Relaxed structures from a DFT study of Zr on Sc's site next to Zr on Sc's site in Sc2O3 (Ia-3); on the Sc site with 6 O at 2.08 to 2.16 Å

They can include metastable forms, forms that only their symmetry keeps from distorting, and reference structures, such as a clean host or a free molecule. Many lattices were held, and may come from another functional. Learned potentials proposed many of the starting structures, and made any amorphous part.

A supercell with the defect (96 O, 62 Sc and 2 Zr atoms, charge -2), relaxed in r2SCAN:
160
Lattice="9.8337 0 -9.8337 -9.8337 -9.8337 0 -9.8337 0 -9.8337" pbc="T T T"
O -1.429 -1.303 -18.69
O -3.946 -3.497 -18.368
O -6.197 -5.847 -18.306
Sc -11.944 -9.827 -17.197
Sc -2.804 -4.922 -17.206
Sc -9.838 -7.363 -16.86
Sc -4.927 -2.481 -16.87
O -6.199 -4.006 -16.154
O -3.608 -0.991 -16.193
O -8.557 -8.896 -16.137
O -5.854 -8.432 -16.01
O -3.971 -6.321 -16.029
O -0.924 -1.394 -16.027
O -11.249 -8.553 -15.653
O -8.439 -6.21 -15.675
O -3.521 -3.646 -15.681
Sc -7.378 -7.731 -14.75
Sc -4.919 -4.928 -14.756
Sc -0.007 -4.912 -14.755
Sc -7.379 -2.806 -14.752
Sc -2.451 -2.123 -14.757
Sc 4.912 -0.001 -14.752
Sc -9.833 -9.83 -14.749
Sc -2.45 -7.031 -14.745
O -13.432 -8.545 -13.804
O -3.524 -8.546 -13.812
O -6.307 -6.215 -13.811
O -1.391 -3.626 -13.812
O 1.401 -1.292 -13.811
O -8.893 -8.443 -13.456
O -10.758 -6.313 -13.455
O -0.931 -6.292 -13.46
O -5.85 -3.539 -13.471
O -3.956 -1.408 -13.497
O -3.623 -5.859 -13.35
O -8.538 -3.988 -13.351
O 1.289 -3.984 -13.375
O -1.276 -0.945 -13.355
O -6.206 -8.898 -13.349
Sc -4.915 -7.38 -12.646
Sc 0.008 -2.466 -12.64
Sc -2.807 -9.831 -12.294
Sc -11.94 -4.912 -12.298
Sc -7.02 -4.924 -12.294
Sc -2.101 -4.913 -12.281
Sc -2.789 -0.006 -12.303
Sc 2.107 -0.001 -12.292
Sc -4.908 -2.474 -11.961
Sc -9.83 -7.374 -11.938
Sc 0.039 -7.323 -11.928
Sc 4.913 -2.458 -11.944
O -6.234 -1.072 -11.255
O -11.09 -8.902 -11.237
O -1.326 -8.889 -11.222
O -8.538 -5.859 -11.223
O 1.283 -5.744 -11.174
O -3.63 -3.985 -11.231
O 3.63 -0.925 -11.234
O -13.695 -8.395 -11.138
O -3.993 -8.438 -11.122
O -5.852 -6.324 -11.124
O -10.738 -3.505 -11.11
O -0.954 -3.505 -11.122
O 0.94 -1.393 -11.125
O -8.892 -1.33 -11.109
O -8.43 -8.545 -10.771
O -11.212 -6.197 -10.767
O -1.402 -6.196 -10.769
O -6.318 -3.669 -10.766
O 3.519 -3.596 -10.78
O -3.538 -1.27 -10.816
O 6.315 -1.279 -10.772
Sc -14.877 -9.708 -9.97
Sc -9.832 -9.831 -9.835
Sc -12.281 -7.711 -9.82
Sc -2.463 -7.725 -9.838
Sc -7.373 -7.024 -9.833
Sc -9.83 -4.918 -9.833
Sc -4.916 -4.92 -9.838
Sc 0.005 -4.928 -9.799
Sc 4.919 -4.856 -9.804
Sc -12.281 -2.807 -9.839
Sc -2.477 -2.78 -9.847
Sc -7.38 -2.133 -9.82
Sc 2.456 -2.106 -9.838
Sc 4.916 -0.001 -9.836
Sc 9.765 -0.022 -9.813
O -6.314 -8.547 -8.913
O -13.346 -6.18 -8.884
O -3.522 -6.2 -8.901
O -8.438 -3.645 -8.884
O 1.393 -3.615 -8.885
O -1.4 -1.273 -8.912
O -16.172 -8.527 -8.801
O -3.992 -3.516 -8.564
O -5.892 -1.384 -8.562
O 3.98 -1.4 -8.561
O -13.473 -8.861 -8.454
O -10.76 -8.44 -8.547
O -0.982 -8.439 -8.519
O -8.892 -6.32 -8.538
O 0.901 -6.295 -8.515
O -3.641 -8.898 -8.435
O -6.207 -5.856 -8.441
O -11.114 -3.991 -8.437
O -1.306 -3.947 -8.432
O -8.574 -0.96 -8.422
O 1.283 -0.933 -8.441
Sc -14.758 -7.372 -7.723
Sc -4.921 -7.373 -7.727
Sc -9.836 -2.465 -7.716
Sc -0.007 -2.457 -7.727
Sc -16.87 -9.832 -7.379
Sc -11.972 -9.823 -7.396
Sc -7.027 -9.826 -7.379
Sc -7.722 -4.927 -7.363
Sc -2.807 -4.908 -7.38
Sc 2.103 -4.95 -7.406
Sc -4.929 -2.436 -7.055
Sc -9.838 -7.39 -7.016
O -8.555 -8.9 -6.315
O -11.124 -5.858 -6.309
O -1.296 -5.851 -6.298
O -6.202 -3.963 -6.327
O -3.645 -0.924 -6.317
O -5.859 -8.436 -6.247
O -3.966 -6.307 -6.218
O -8.895 -3.527 -6.206
O 0.937 -3.528 -6.209
O -0.972 -1.408 -6.225
O -11.243 -8.551 -5.87
O -3.509 -3.607 -5.89
O -6.313 -1.285 -5.851
O 3.528 -1.313 -5.906
O -8.462 -6.206 -5.843
Sc 4.959 -0.02 -5.016
Sc -7.426 -7.721 -4.868
Sc -2.493 -7.014 -4.882
Sc -4.871 -4.909 -4.905
Sc 0 -4.913 -4.916
Sc -7.362 -2.814 -4.923
Sc -2.46 -2.108 -4.923
Sc 0.013 -0.044 -4.923
O -6.237 -6.203 -4.103
O -1.38 -3.618 -3.977
O 1.395 -1.312 -4.002
O -6.243 -9.12 -3.736
O -9.043 -8.514 -3.62
O -5.856 -3.517 -3.635
O -3.984 -1.395 -3.634
O -3.593 -5.808 -3.535
O -1.298 -0.952 -3.523
Sc 0.034 -2.426 -2.81
Zr -5.211 -7.557 -2.694
Sc -7.031 -4.952 -2.489
Zr -7.621 -9.568 -2.297
O -3.607 -3.941 -1.388
O -5.711 -6.148 -1.31
O -8.611 -8.507 -0.759
Sc -7.258 -7.09 -0.186
